hybrid DFT (HSE06) run on low quartz (SiO2), sulfur-for-oxygen substitution neighboring a gallium-for-silicon substitution, global-minimum configuration found for each charge state (remark: not checked against measurements) finished: trace of the relaxation volume tensor for q = -1, EF at the VBM = 31.3 Å^3, trace of the relaxation volume tensor for q = -1, EF at the CBM = 14.5 Å^3, sensitivity of the defect formation energy to biaxial tensile strain in the (001) plane, charge state -1, electron chemical potential at the VBM = -127 meV/%, minimum ∂E_form/∂ε over orientations, uniaxial tension along [100] with lateral relaxation, charge state -1, Fermi level at Ev = -89 meV/%, maximum strain derivative of the defect formation energy over orientations, uniaxial tension along [100], charge state -1, Fermi level at the VBM = -34 meV/%
HSE06 on r²SCAN geometries run on amorphous InGaZnO4 (cooled at 270 K/ps), Ga atom (bonded to 5 O; to 4 O without the defect; 3.47 Å from the defect) at interstitial H (charge +1; as a hydroxyl; nearest metals Ga at 2.4 Å, Zn at 2.5 Å, Ga at 3.2 Å, Ga at 3.3 Å and In at 3.4 Å) (remark: such values missed their lab check; a learned potential made the glass) finished: ⁷¹Ga quadrupole coupling constant (C_Q) = -6.4 MHz
DFT (r2SCAN) run on CoSn (space group P6/mmm), CoSn-type structure, in shear on (0001) along [-12-10], other stresses relaxed (remark: not checked against measurements; run without spin, though a magnetic state lies lower at the highest stress) finished: shear strain (engineering) at peak stress = 28 %
LAK on r²SCAN geometries run on amorphous InGaO_x (In/Ga = 1/5), Ga atom (bonded to 4 O; 2.11 Å from the defect) at an O vacancy with two H 4.0 and 5.8 Å away (charge +2; as one H on metal and a hydroxyl; the missing O was bonded to 3 Ga; the metals nearest to the vacant site are Ga at 2.1 Å, Ga at 2.2 Å, Ga at 2.6 Å, Ga at 2.8 Å and Ga at 3.0 Å) (remark: such values missed their lab check; a learned potential made the glass; includes a lasting rearrangement of the glass; the sign means little, as η is near 1) finished: ⁷¹Ga quadrupole coupling constant (C_Q) = 20.3 MHz
DD-RSH-CAM run on alpha-quartz GeO2 (space group P3121), Se on O's site (remark: this charge state isn't settled) finished: d_min(Se–Ge), q = +1 = 2.34 Å, off-center displacement of Se (charge state +1) = 0.70 Å, d_min(Se–Ge), q = 0 = 2.24 Å, off-center displacement of Se (charge state 0) = 0.73 Å
transition-state theory on r²SCAN+rVV10 run on otherwise clean germanium (001)-(2×1) surface, reaction F* + H* → HF(g) (recombinative desorption) at neighbouring atoms of two dimers in one row (Ge-F and Sn-H), in-plane supercell area 2.56 nm² (remark: this method missed its lab check on barriers) finished: log10 k (k in s⁻¹) at 300 °C = 1.3, log10 k (k in s⁻¹) at 400 °C = 3.1, log10 k (k in s⁻¹) at 500 °C = 4.3
r²SCAN on HSE06 geometries run on hexagonal La2O3 (space group P-3m1), Zr on La's site next to a vacancy of O, charge +2, spin 1/2, on the O site with 4 La at a mean 2.39 Å, about C3v symmetry, nucleus: O with 1 Zr at 2.14 Å and 3 La at 2.40 to 2.49 Å, 2.4 Å from the atom with the most spin, mean of 3 alike (remark: in a test radical the isotropic part was over 25% off the all-electron value) finished: isotropic hyperfine parameter a for ¹⁷O = -4.60 MHz, A_dip(¹⁷O) (A∥ = A_iso + 2A_dip) = -1.47 MHz
r²SCAN+rVV10 run on wurtzite Zn0.67Mg0.33O with Na on 8.33% of the cation sites and compensating vacancies on 4.17% of the O sites, stress-free, one quasi-random Zn28Mg16Na4O46 cell, uniform polarization reversal through the layered hexagonal structure finished: anion switching displacement relative to the cations (mean) = 1.129 Å, Z* of an anion averaged over its travel = -2.01 e
RPBE//rev-vdW-DF2 run on *CH3OH → *CH3O + *H on Mo(321) predosed with iodine to 6.3 atoms nm⁻², slab cell with a surface area of 1.11 nm² (remark: not checked against measurements) finished: reaction energy E_rxn, non-interacting separate adsorbates = -0.99 eV
hybrid DFT (HSE06) run on gallium nitride (GaN), nitrogen vacancy neighboring a magnesium-for-gallium substitution, overall spin moment 0 μB when the defect charge is +2, 1 μB when it is +1 (remark: one charge is never the lowest (negative U); such energies were too low in their lab check) finished: vertical PL energy, conduction band electron captured by the defect at q = +2 = 1.40 eV, vertical photoionization energy for hole emission from charge state +2 = 1.81 eV
DFT (r2SCAN) run on titanium silicide (TiSi) (space group #62), rhodium diffusion by exchange with a vacancy, on the Si site, paired with a V_Si, axes b < c < a finished: Bader charge on Rh at the saddle point = -1.23 e, magnetic moment of Rh at the transition state = 0.01 Bohr magnetons, defect relaxation volume in the saddle-point configuration = 0.2 Å^3, d_min(Rh-Si) at the TS = 2.38 Å, d_min(Rh-Ti) at the TS = 2.46 Å
r²SCAN+rVV10 with PBEsol's Born charges and ε∞ run on perovskite cell of 8 BaTiO3 units with co-substitution of 1 Ti by In and 1 O by F, lowest-energy config. found, stress = 0, SG P1, pseudocubic a ≤ b ≤ c, single domain, 0 K, const. strain (remark: this method missed its lab check; the cell is polar, so this may be a frozen ferroelectric's response) finished: smallest eigenvalue of the static dielectric tensor = 25.1, intermediate principal value of the static permittivity tensor = 34.3, maximum static dielectric eigenvalue ε_max = 45.0